- ZrSnSe4 in P-3m1: r²SCAN+D3(BJ) (remark: without LO-TO splitting) ω_max(Γ) 263 cm^-1
- SnPb2Si3Ge6 in P31m, -2.4% biaxial strain in the (0001) plane, other dimensions held: DFT-r2SCAN energy relative to the unstrained structure 14.98 meV atom⁻¹, mean in-plane stress σ∥ (positive = tensile) -4.047 GPa
- CuZnO2 in P-4m2: SevenNet-l3i5 (machine-learned potential) lowest q = 0 optical phonon frequency ν_opt (minus sign if imaginary) 87.49 cm^-1
- BaB2S4 in Cc, +1.2% biaxial strain in the (100) plane: DFT-PBEsol energy relative to the unstrained structure 1.324 meV atom⁻¹, mean in-plane stress σ∥ (positive = tensile) 0.950 GPa